antipolar orthorhombic (Pbca) ZrO2 with Al on 3.12% of the cation sites and F on 1.56% of the anion sites, stress-free, one quasi-random Zr31AlO63F cell by HSE06 on r2SCAN+rVV10 geometries (remark: not checked against measurements) → highest occupied state relative to that of the ferroelectric Pca2_1 phase (anion alignment) -0.07 eV, conduction band minimum relative to that of the polar Pca21 phase (aligned at the anions) -0.23 eV
alpha-quartz SiO<sub>2</sub>, Fe interstitial (Fe<sub>i</sub>), spin-polarized, total moment 3 μB at charge state +1 and 4 μB at charge state 0, not the lowest-energy structure but a metastable one at charge state +1 by HISS (remark: from an extrapolated curve; such values missed their lab check) → relaxation energy in charge state 0, from the equilibrium geometry of charge state +1 2.65 eV
reaction AlCpCl2* → AlCl2* + (Cp)* on Al/Rh-terminated RhAl(110) by harmonic transition-state theory on optB88-vdW//rev-vdW-DF2 (remark: the same calculation in rev-vdW-DF2 missed its lab check on barriers) → log10 of the rate constant of the forward reaction in s⁻¹ at 200 °C 10.8, log10 of the rate constant of the forward reaction in s⁻¹ at 300 °C 11.2, log10 of the rate constant of the forward reaction in s⁻¹ at 400 °C 11.5, log10 of the reverse reaction rate per site in s⁻¹ at unit coverages and 300 °C 9.7, reactive sticking coefficient at 300 °C (log10) 0.0
wurtzite ZnO doped with 50% Mg on the cation sites, (0001) film, -3% biaxial strain, one Zn<sub>24</sub>Mg<sub>24</sub>O<sub>48</sub> SQS, lowest-barrier unconstrained switching path found, 48 f.u. by r2SCAN+rVV10 → transition-state volume per cation 23.29 Å³, axial ratio c/a of the saddle-point configuration 1.721, theoretical band gap (at the transition state) 2.38 eV
gaseous Ir(OAc)2⁺, triplet, cation of: bis(acetato)iridium by r2SCAN-D4//ωB97X-D3(BJ) (remark: the singlet is spin-contaminated, so the true gap is probably about twice this) → singlet–triplet electronic energy gap (E<sub>S</sub> − E<sub>T</sub>) 0.24 eV
cubic In<sub>2</sub>O<sub>3</sub>, Cu interstitial (Cu<sub>i</sub>) by HSE06 (remark: a lower state may be missing; this method missed its lab check) → lowest charge state that is stable 0.00 e
RuAl(110) (clean surface), W atom (bonded to 6 F, and to Ru of the surface) of intact adsorbed WF6, adsorbate coverage of 1.00 per nm² by r2SCAN on r2SCAN+rVV10 geometries (remark: partly dissociated, with a bond stretched by over 18%; at best metastable, as a reacted form is lower) → Bader atomic charge q(W) in the electronic ground state 2.42 e, final-state Bader charge of W, including the core-hole charge 2.04 e, adsorbate's uptake of Bader electrons in response to core ionisation (overstates the charge transfer) 1.18
gas-phase reaction V(iBu)4 → V(iBu)3 + iBu by r2SCAN-D4//PBE0-D3(BJ) → bond dissociation energy at 298 K (as an enthalpy) 181.5 kJ/mol
AlN(10-10), with one NH2 on each top Al and one H on each top N, after adsorbing 4.3 HCl per nm², removal of one surface atom as AlCl3(g), 0.93 nm² cell by r2SCAN+rVV10 (remark: not checked against measurements; an upper bound) → removal energy of the most easily removed site found, with surface species providing any ligands 4.60 eV
*MoO<sub>2</sub>(NH<sub>3</sub>)Br → *MoO<sub>2</sub>Br + *NH<sub>3</sub> on β-Mo<sub>2</sub>N(001) (Mo/N-terminated) by harmonic transition-state theory on RPBE//rev-vdW-DF2 (remark: the program warned about an electronic state) → log10 of the reverse reaction rate per site in s⁻¹ at unit coverages and 300 °C 6.2
m-HfO<sub>2</sub>, Cr dopant on a Hf site (Cr<sub>Hf</sub>), charge -2, spin 2, about C1 symmetry, nucleus: O with 3 Hf at 2.06 to 2.15 Å, 2.71 Å from the atom with the most spin by r2SCAN on HSE06 geometries (remark: the sign means little, as η is near 1) → quadrupolar coupling constant χ of oxygen-17 -0.74 MHz
gas-phase reaction cyclo[CH2CH2CH2CH2CHCH] → chd + H2, chd: 1,3-cyclohexadiene by CCSD(T)//PBE0-D3(BJ) (remark: the same calculation in ωB97M-V missed its lab check on main-group barriers) → ΔH‡(298 K), single step 258.2 kJ/mol
bare Si(001) slab with the (2×1) reconstruction, band of the Si-Sn stretch of SnH3 bonded to Si (mixed with the motion of the slab's own bonds; one mode per cell) at the reacting site after the step SnH4(g) → SnH3* + H* (at the two atoms of one dimer (bare Si and bare Si)), cell area 2.4 nm² by r2SCAN+rVV10 (remark: the product may have lower forms; less sure, as it couples to atoms that were held) → weight of the assigned motion in the band 34 %
amorphous In-Zn oxide (In:Zn = 1:3), O atom (of those within 4 Å) whose 1s level changes most at an O vacancy (charge 0) by r2SCAN with a full core hole (remark: such values missed their lab check; a learned potential made the glass; most sites may ionize in a larger cell; some sites aren't minima in HSE06; some sites include a lasting rearrangement of the glass) → mean O K-edge absorption onset over 16 sites (cross-section threshold 0.25 Mb, 1 eV broadening, calibrated to the measured ZnO peak) 531.55 eV, min E<sub>onset</sub> of the O K edge (16 sites, σ<sub>abs</sub> = 0.25 Mb, broadening 1 eV, aligned to exp. ZnO peak) 530.65 eV, max E<sub>onset</sub> of the O K edge (16 sites, σ<sub>abs</sub> = 0.25 Mb, broadening 1 eV, aligned to exp. ZnO peak) 532.39 eV, spread (1 s.d.) of the X-ray absorption onset at the oxygen K edge among 16 sites 0.42 eV, O K-edge absorption onset averaged over the 3 sites bonded to 3 In and 1 Zn (0.25 Mb threshold, 1 eV broadening, calibrated to the measured ZnO peak) 531.28 eV, O K-edge absorption onset averaged over the 8 sites bonded to 1 In and 3 Zn (0.25 Mb threshold, 1 eV broadening, calibrated to the measured ZnO peak) 531.45 eV
gas-phase reaction Cu(NEt2) → CuH + EtN=CHMe by transition-state theory on PBE0-D3(BJ) (remark: not checked against measurements) → log10 k∞ (s⁻¹) at 200 °C -2.2, log10 k∞ (s⁻¹) at 300 °C 0.5, log10 k∞ (s⁻¹) at 400 °C 2.4
amorphous SiOCN (hydrogen content 11 at.%, cell composition Si<sub>40</sub>O<sub>40</sub>N<sub>18</sub>C<sub>10</sub>H<sub>14</sub>), reaction Si-O + H2 → Si-H + H-O of one molecule with one Si-O bond, product of the attack on Si with 3 O and 1 C neighbours, at one 1.67 Å bond chosen for a low-lying transition state, the departing O joined to 2 Si at 158° to the bond by r2SCAN+rVV10 (remark: the glass is a bond-switching model) → distance between the attacked Si and the leaving O 2.73 Å, separation between the Si under attack and the incoming molecule's attacking H 1.47 Å, H···H distance (attacking atom of the molecule to transferred atom) 2.14 Å, internuclear distance r from the migrating H to the leaving-group O 0.97 Å
transition state of the gas-phase silylation Ti(N(CH3)2)4 + SiH4 → Ti(N(CH3)2)3(SiH3) + HN(CH3)2, on the S = 0 spin surface by ωB97X-D3(BJ) → magnitude of ν<sub>imag</sub> 76 cm⁻¹, net Hirshfeld charge on the first reactant moiety 0.47 e
I transfer from adsorbed Al(CH<sub>3</sub>CH(CH<sub>2</sub>)CH<sub>3</sub>)2I to the Al-terminated Al<sub>3</sub>Ta(110) surface to leave adsorbed Al(CH<sub>3</sub>CH(CH<sub>2</sub>)CH<sub>3</sub>)2 by optB88-vdW//rev-vdW-DF2 (remark: the same calculation in rev-vdW-DF2 missed its lab check; a lower path, on which other bonds change too, may exist) → transition-state energy relative to the adsorbed reactant 0.54 eV, transition-state energy referenced to the vapour-phase reactant -1.18 eV
dissociation of adsorbed C<sub>2</sub>H<sub>2</sub> into 2 adsorbed CH on Mo(110) by RPBE//rev-vdW-DF2 → transition-state energy relative to the adsorbed reactant 1.07 eV, transition-state energy referenced to the vapour-phase reactant -2.34 eV
interstitial O in amorphous InGaZnO4, at a site where it rests at charge 0 as a peroxide ion, with O bonded to Ga at 2.04 Å, Zn at 2.16 Å, In at 2.27 Å, and O bonded to Ga at 2.06 Å, Ga at 2.15 Å, In at 2.42 Å, Fermi level at the conduction band minimum, against ½O2 by r2SCAN (remark: a learned potential made the glass; not checked against measurements, and a related check on crystals missed; one site in one model) → defect formation energy, q = 0 0.57 eV, defect formation energy, q = -2 -0.63 eV
organosilicate glass (SiCOH) with CH3/Si = 1/3 (Si<sub>30</sub>C<sub>10</sub>O<sub>55</sub>H<sub>30</sub> model), reaction Si-CH3 + H2 → Si-H + CH4 of one molecule with one Si-CH3 bond, for one 1.83 Å Si–C bond selected for low transition-state energy, attacked Si coordinated by 3 O and 1 C, leaving C by 3 H and 1 Si, at 107°, 112° and 113° to the breaking bond by r2SCAN+rVV10 (remark: the glass is a bond-switching model) → zero-point contribution to the precursor-state energy (referenced to the gas-phase molecule and pristine glass) 0.02 eV, zero-point energy correction to the energy of reaction (from the gas-phase molecule and the empty glass, with the by-product released as free gas) 0.18 eV
stepped silicon (001)-(2×1) surface, rebonded SB edge structure, all other surface sites capped by H, reaction SiHCl3(g) → SiHCl2* + Cl* (dissociative adsorption; SiHCl2 goes to the Ge atom and Cl to the Si atom) at two neighbouring rebonded atoms at a step's foot (bare Si and bare Ge), 4.73 nm² surface cell by rev-vdW-DF2//r2SCAN+rVV10 (remark: r2SCAN+rVV10 missed its lab check on barriers) → surface reaction barrier from the adsorbed reactant, E<sub>act</sub> 0.25 eV, transition state energy with respect to the isolated reactants -0.38 eV, ΔE‡_rev 1.89 eV, ΔE‡_overall, largest rise from any state to a subsequent one 0.25 eV
nickel-doped ZrO<sub>2</sub>, monoclinic P21/c polymorph, 3.12% cation-site substitution, 1.56% of O sites vacant as compensation, fully relaxed Zr<sub>31</sub>NiO<sub>63</sub> supercell, one special quasi-random structure by HSE06 on r2SCAN+rVV10 geometries (remark: not checked against measurements) → highest occupied state relative to that of the ferroelectric Pca2_1 phase (anion alignment) 0.05 eV, conduction band minimum relative to that of the polar Pca21 phase (aligned at the anions) 0.07 eV
reaction cyclo[CH(SiCl)CHCHCHCH]* → cyclo[CH(Si)CHCHCHCH]* + Cl* on Ni/Si-terminated NiSi(010) (axes b < a < c) by optB88-vdW//rev-vdW-DF2 (remark: not checked against measurements) → ΔE<sub>r</sub> (each adsorbed species calculated separately) 0.48 eV
gas-phase formation of Rh(SiH<sub>3</sub>)(CO)<sub>2</sub> and CH<sub>3</sub>CHCH<sub>2</sub> from Rh(CH<sub>2</sub>CHCH<sub>2</sub>)(CO)<sub>2</sub> and SiH<sub>4</sub> by silylation by r2SCAN-D4//ωB97X-D3(BJ) (remark: not checked against measurements) → singlet TS enthalpy at 298 K with respect to the isolated reactants (step 1 of 2) 18.1 kJ/mol
Ru(PF<sub>3</sub>)<sub>5</sub>* → Ru(PF<sub>3</sub>)<sub>4</sub>* + PF<sub>3</sub>* on Ru(0001) precovered with 2.5 I atoms/nm², surface cell area 1.59 nm² by RPBE//rev-vdW-DF2 (remark: the layer has a lower arrangement that the search missed; the search may have missed a lower arrangement of the layer; the saddle is mainly another motion than the bond's breaking; a reactant or product has no intact minimum; further bonds break past the saddle; the reactant is unbound in this method, so this means little) → transition-state energy relative to the adsorbed reactant 1.72 eV
GaMe2Cl adsorbed on bare Cu(111), coverage 1.14 per nm², reacted: split into GaC2H6 (on Cu) and Cl (on Cu), 1 Ga-Cl bond opened by vdW-DF2 (remark: the same calculation in r2SCAN+rVV10 missed its lab check; counts from the monomer, though the vapour can be largely dimers) → reactive adsorption energy from the gas (negative if exothermic) -0.58 eV
hole-induced peroxide defect (self-trapped holes, net charge +2) in amorphous In-Ga-Zn oxide of atomic ratio In:Ga:Zn = 1:3:2, in a few-Å radius around an O site at the VB edge, original nearest neighbors Ga 1.91 Å, Zn 1.94 Å, In 2.02 Å by HISS (remark: a learned potential made the glass; not checked against measurements, and a related check on crystals missed; a single hole may be bound too weakly; one site in one model) → effective electron correlation energy (U) -0.76 eV
amorphous indium gallium zinc oxide with an atomic ratio of In:Ga:Zn = 3:1:1, In atom (bonded to 6 O at 2.08 to 2.35 Å), sample 2, generated by quenching, no defect introduced by r2SCAN with semicore states (remark: such values missed their lab check, which had only other elements; a learned potential made the glass; the sign means little, as η is near 1) → ¹¹⁵In NMR quadrupolar coupling parameter C_Q -224 MHz
HF attack on the germanium model cluster GeF<sub>3</sub>-GeH<sub>3</sub> with Ge–Ge bond rupture in aqueous solution, extra explicit waters: 3, etchant: 1 M, mechanism: associative by r2SCAN-D4/SMD//B3LYP-D4 (remark: this method missed its lab check; the change with temperature is unreliable; ωB97M-V's barriers for Ge and SiGe are far above those from measured etch rates) → log10 of the Eyring rate constant per bond (s⁻¹) at 80 °C and 1 M etchant -11.5
bare Rh(111) surface, reaction N2H4 → NH2* + NH2* (dissociative adsorption), 0.99 nm² surface cell by transition-state theory on r2SCAN+rVV10 (remark: this method missed its lab check on barriers; r2SCAN+rVV10's magnetism here may be an artefact) → log₁₀ of the first-order rate constant for reaction from the adsorbed state, in s⁻¹, at 100 °C 7.6, log₁₀ of the first-order rate constant for reaction from the adsorbed state, in s⁻¹, at 200 °C 8.7, log₁₀ of the first-order rate constant for reaction from the adsorbed state, in s⁻¹, at 300 °C 9.5, log₁₀ of the first-order rate constant for reaction from the adsorbed state, in s⁻¹, at 400 °C 10.0
scandium-doped Hf<sub>0.5</sub>Zr<sub>0.5</sub>O<sub>2</sub>, monoclinic P21/c polymorph, 6.25% cation-site substitution, 1.56% of O sites vacant as compensation, ε<sub>xx</sub> = ε<sub>yy</sub> = -2% referred to the polar phase's (001) plane, this phase's own lowest-energy orientation, one SQS realization, Hf<sub>15</sub>Zr<sub>15</sub>Sc<sub>2</sub>O<sub>63</sub> by PBEsol (remark: not checked against measurements) → total energy difference with respect to the Pca2_1 ferroelectric film -42.9 meV per formula unit